Simulation summary

gaseous AsI, name: arsenic monoiodide | binary-encounter-Bethe (BEB) theory on G0W0 levels//ωB97X-D3(BJ) (remark: not checked against measurements) | k_iz (Maxwellian, T_e = 2 eV) 6.9e-16 m³/s | k_iz (Maxwellian, T_e = 3 eV) 4.5e-15 m³/s | k_iz (Maxwellian, T_e = 5 eV) 2.3e-14 m³/s | k_iz (Maxwellian, T_e = 10 eV) 9.6e-14 m³/s
amorphous In-Ga-Zn oxide (In:Ga:Zn = 1:4:1), O atom (of a hydroxyl; neighbours Zn at 1.92 Å (which has 3 O), Zn at 2.06 Å (4 O), Ga at 2.22 Å (6 O); H at 0.968 Å; 0.97 Å from the defect) at an O vacancy holding two H (charge +2; as one H on metal and a hydroxyl; the missing O was bonded to 1 In, 1 Ga and 2 Zn; nearest metals Zn at 1.9 Å, Zn at 2.0 Å, Ga at 2.2 Å, In at 2.4 Å and Ga at 3.5 Å) | LAK on r2SCAN geometries (remark: such values missed their lab check; a learned potential made the glass; the structure isn't a minimum in HSE06) | oxygen-17 quadrupolar coupling C_Q -7.02 MHz | asymmetry parameter of the nuclear quadrupole interaction 0.55
P-vacancy defect near the interface of a pseudomorphically strained In0.5Ga0.5P epilayer on GaAs(001), 6.3 angstroms inside the In0.5Ga0.5P from interface 1, at a site with 2 Ga and 2 In bonds | DFT-HSE06 (remark: one site in one model; one charge is only metastable; includes a wider rearrangement of the stack; this method missed its lab check) | (-1/-3) charge transition level above the VBM of GaAs 1.34 eV | CTL (-1/-3) depth below the GaAs CBM -0.09 eV | (-1/-3) charge transition level above the VBM of In0.5Ga0.5P 1.69 eV | CTL (-1/-3) depth below the In0.5Ga0.5P CBM 0.06 eV | (-2/-3) charge transition level above the VBM of GaAs 1.33 eV | CTL (-2/-3) depth below the GaAs CBM -0.08 eV
H2F3⁻-mediated Si–O cleavage of Si(OH)3-OGe(OH)3, a cluster model of oxidized SiGe, in aqueous solution, 3 additional explicit water molecules, 1 M etchant, associative mechanism | B3LYP-D4/C-PCM (remark: this method missed its lab check) | increase in Gibbs energy at 25 °C across the pair of points setting the barrier in ωB97M-V 55.5 kJ mol⁻¹
gas-phase dissociative electron attachment e⁻ + LaCl2(NHtBu) → LaCl2⁻ + NHtBu | PBE0-D3(BJ)//ωB97X-D3(BJ) (remark: not checked against measurements) | 0 K thermochemical limit for the reaction 2.76 eV
SiH4 on F/Ir(211) at an F precoverage of 14.6 atoms/nm², cell cross-section 1.09 nm^2 | optB88-vdW//rev-vdW-DF2 (remark: the same calculation in rev-vdW-DF2 missed its lab check on clean surfaces; the layer rearranges into a lower form than its reference; it may split as it lands) | ΔE_ads (negative for stable adsorption) -0.82 eV
monoclinic IGZO (InGaZnO4) in P2/m, lithium–lithium complex (Li(Zn)–Li(Zn)), ordered cation arrangement, net magnetization 0 μB (q = 0), 1 μB (q = -1), local-minimum rather than ground-state structure for q = -1 | DFT-r2SCAN (remark: less sure for a partly filled level; one charge would lose its carrier to a band; this method missed its lab check) | (0/1−) defect level above the top of the valence band -0.38 eV | (0/1−) defect level below the bottom of the conduction band 2.18 eV
SiH4(ads) → SiH3(ads) + H(ads) over EtCp-precovered (1.9 per nm²) Co/Si-terminated CoSi(100), cell cross-section 1.56 nm^2 | r2SCAN+rVV10//rev-vdW-DF2 (remark: the same calculation in rev-vdW-DF2 missed its lab check on clean surfaces' barriers; the saddle has no imaginary mode on a rigid slab; the saddle is mainly another motion than the bond's breaking; the slab's lower magnetic state isn't used) | E_a of the reverse step, with the products adsorbed apart as the reference 0.59 eV | transition-state energy referenced to the vapour-phase reactant -1.25 eV
Rh in place of one Al atom 5.8 Å below the Al-terminated RuAl(100) surface | RPBE on rescaled rev-vdW-DF2 geometries (remark: the same calculation in rev-vdW-DF2 missed its lab check on pure metals) | Rh_Al defect formation energy with chemical potentials from solid Rh and solid Al 2.14 eV
surface reaction Al(CH3)3(ads) + WO2Cl2(ads) → Al(CH3)3Cl(ads) + WO2Cl(ads) on W(110) | harmonic transition-state theory on rev-vdW-DF2 (remark: this method missed its lab check on barriers; a bond is so stretched that an adsorbate may be little more than its pieces; close to its periodic image, so may depend on the cell's size; only an estimate, as no saddle converged; further bonds break past the saddle) | log10 of the reverse rate constant in s⁻¹ at 300 °C, per site at unit coverages -8.7
regular Si atom (as a self-trapping site) near the interface of amorphous SiO2 on amorphous InGaZnO4 (model 2), distance to interface 2 = 6.1 Å, in a-SiO2, O coordination number 4 | DFT-r2SCAN (remark: one site in one model; shallow levels aren't counted) | stable charge q between the valence and conduction band edges of a-InGaZnO4 0.00 e
an N vacancy near the interface of Si3N4 on the polar faces of GaN, 0.8 Å into the GaN from interface 2, the N face, (000-1), of GaN against Si3N4, at a site bonded to 3 Ga + 1 Si | DFT-HSE06 (remark: one site in one model; shallow levels aren't counted) | q(E_F = E_VBM), GaN 1 e | thermodynamically stable charge state at E_F = E_CBM in GaN -2 e